We ran DFT-LDA on orthorhombic Ni2GaAs (Pmn21) (remark: doubtful) and found that its density of states at the Fermi level is 0.362 states/eV per atom.
We ran DFT (PBE) on orthorhombic CuZnInSb2 (Pmmm) (remark: doubtful) and found that its density of states at the Fermi level is 0.459 states/eV per atom.
We ran DFT (PBE) on Si2GeC (P63mc) and found that its density of states at the Fermi level is 0.197 states/eV per atom.
We ran DFT (PBE) on zinc blende SnGe and found that its density of states at the Fermi level is 0.016 states/eV per atom.
We ran DFT-LDA on hexagonal Au2Cu2InAl (P-6m2) and found that its density of states at the Fermi level is 0.202 states/eV per atom.
When cubic IrNiSi (F-43m) is calculated with PW91, the density of states at the Fermi level is 0.722 states/eV per atom and the mean Fermi velocity is 3.996 10⁵ m/s.
As measured, Fe (Im-3m) has a shear modulus of 84 GPa (α, bcc), a Young's modulus of 211 GPa (electrolytic iron) and a C11 of 237 GPa (α, bcc, single crystal, 298 K). When bcc Fe (Im-3m) is calculated with DFT (PBEsol), the density of states at the Fermi level is 0.948 states/eV per atom, the mean Fermi velocity is 4.168 10⁵ m/s, the spin polarisation near the Fermi level is 48.06 %, the shear modulus (Hill average) is 102.0 GPa, the Young's modulus (Hill average) is 265.7 GPa and the elastic constant C11 is 320.7 GPa.
When monoclinic Mo4HgPb (C2/m) (under 6 GPa pressure) is calculated with vdW-DF-C09, the density of states at the Fermi level is 0.679 states/eV per atom.